DFT results

With PBEsol, we obtain for TiAl3Ir4Co16 in P-43m (remark: doubtful) an optical reflectance for 589 nm light of 63.13 %, a n(589 nm) of 3.374, an optical extinction coefficient at a wavelength of 589 nm of 4.180, a n(193 nm) of 1.492 and an optical extinction coefficient at a wavelength of 193 nm of 1.841.
With PBEsol, we obtain for neutral antisite antimony on the palladium sublattice in PdCu4Sb in F-43m (24-atom supercell) a density of states within about 0.4 eV of the Fermi energy of 0.316 states/eV per atom.
Calculations on aluminum replacing tin in NiSn4 in P4/nbm (12.5% Al-doped) with PBEsol yield an a-axis lattice constant of 6.167 angstrom, a c of 5.628 angstrom, an average nearest-neighbor distance at the 2-coordinate dopant site of 2.513 angstrom and a change in cell volume per atom of -3.775 %.
With SOGGA, we obtain for the (11-20) surface of YSc2S3 in P-3m1 (7.4 Å film) a calculated bandgap of 0.00 eV.
With HSE12s, we obtain for Ag substituting for Ir (site 1 of 3) in Ir5Al in Cmmm (1 in 30) a density of states within about 0.4 eV of the Fermi energy of 0.610 states/eV per atom.
With HISS, we obtain for zinc-blende InSb in F-43m a calculated maximum gap around the Fermi energy of 0.718 eV and a calculated electronic gap between occupied and empty levels of 0.718 eV. In experiments on InSb (F-43m), the band gap is 0.17 eV (ZnS type, 298 K).
With r2SCAN+D3(BJ)-ATM+SOC, we obtain for the (101) surface of Zr2N2O in I4/mmm (3.8 Å film) (remark: doubtful: it includes the strain energy of another functional's geometry) a surface energy γ of 1.07 J/m^2.
Calculations on a (100)-oriented GeSi5 surface in Pmn21 (slab thickness 7.7 Å, H-passivated) with r2SCAN yield a γ (relative to bulk and molecular H2) of 0.177 J/m^2.
Calculations on Hf substituting for Zr in ZrNbW4 in F-43m (1 in 4) with HSE06 yield a density of states within about 0.4 eV of the Fermi energy of 0.371 states/eV per atom.
Calculations on neutral interstitial magnesium in Mg3Cd5S6Se2 in Cm (supercell size: 32 atoms, reference: pure elements) with vdW-DF2 (remark: doubtful: it includes the strain energy of another functional's geometry) yield an E_form of 1.70 eV.
Calculations on Hf4MoGe3 in I4/mcm with PBEsol yield a density of states within about 0.4 eV of the Fermi energy of 0.542 states/eV per atom.
With PBEsol, we obtain for TiMo3W2PtAl in Pm a density of states within about 0.4 eV of the Fermi energy of 0.915 states/eV per atom, a Hill shear modulus of 108.8 GPa, a Young's modulus (Voigt–Reuss–Hill average) of 285.2 GPa, a highest Γ-point phonon frequency of the simulation cell of 345.4 cm-1, an energy of mixing ΔE_mix (reference states: TiMo5PtAl and TiW5PtAl, both in space group Pmm2) of 4.130 meV per atom and a Poisson's ratio (Hill) of 0.311.
With r2SCAN+rVV10, we obtain for Ta3NbNi2Si4 in Cm a density of states within about 0.4 eV of the Fermi energy of 0.273 states/eV per atom and an energy of mixing ΔE_mix (reference states: Nb2NiSi2 and Ta2NiSi2, both in space group Immm) of -0.963 meV per atom.
Calculations on the (010) surface of InAl3As3Sb in Cm (4.2 Å film) with HISS yield an IP of 6.10 eV.
Calculations on bismuth replacing selenium (site 1 of 3) in CdHg4Se3Te2 in C2 (substitution level 1/9) with HSE06 (remark: doubtful: it includes the strain energy of another functional's geometry) yield a substitution energy of 1.79 eV.
With PET-MAD-S 1.6 (machine-learned potential), we obtain for a (0001)-oriented Pt4Ag surface in R-3m (d_slab = 11.6 Å) a surface energy γ of 1.58 J/m^2.
With BEEF-vdW, we obtain for niobium replacing palladium in CsCl-type MnPd (substitution level 1/16) a density of states within about 0.4 eV of the Fermi energy of 0.669 states/eV per atom, a spin polarization near E_F of -0.76 %, a total magnetization of the cell of 2.15 μB and a maximum spin magnetic moment on a single atom of 3.957 μB.
With PBEsol, we obtain for InGa4BP6 in P3m1 a calculated electronic gap between occupied and empty levels of 0.167 eV.
Calculations on Pd3PtSn8 in Pm-3m with PET-MAD-S 1.6 (machine-learned potential) yield a Hill shear modulus of 20.95 GPa, a Young's modulus (Voigt–Reuss–Hill average) of 57.85 GPa, a highest Γ-point phonon frequency of the simulation cell of 155.2 cm-1, an energy of mixing ΔE_mix (reference states: PtSn2 and PdSn2, both in space group Fm-3m) of 2.134 meV per atom, a Poisson's ratio (Hill) of 0.381 and a longitudinal wave velocity of the polycrystalline aggregate of 3.508 km s⁻¹.
With PBEsol, we obtain for SrZrSbAsO8 in Cm an average high-frequency dielectric constant of 3.555 and a mean long-wavelength refractive index of 1.885.
With PET-OMat-S+D3(BJ) (machine-learned potential), we obtain for a (001)-oriented Sr3Si2As4 surface in C2/c (d_slab = 9.3 Å) a surface energy γ of 0.59 J/m^2.
With HSE06, we obtain for a neutral Zr interstitial in ScZr4N in P-1 (36-atom cell, from the pure elements) (remark: doubtful: it includes the strain energy of another functional's geometry) an E_form of 3.00 eV.
With r2SCAN, we obtain for Co6Ga5Ge in Cmmm (remark: doubtful) a formation energy per atom of -0.16 eV per atom.
With r2SCAN+D4, we obtain for Cd3O2Cl2 in P21/c (remark: doubtful: it includes the strain energy of another functional's geometry) a formation energy per atom of -1.34 eV per atom.